Calculated properties

Task: estimate the LDA result for Ba₂O₉PbTi₃ (P4/mmm, No. 123) (remark: doubtful).
Answer: electron effective mass 0.62 m₀

Q: What does PBE+U give for Cu2CoSnS4 (Fmm2) (+1% uniaxial strain along [001])?
A: The largest atomic spin magnetic moment is 2.399 μ_B.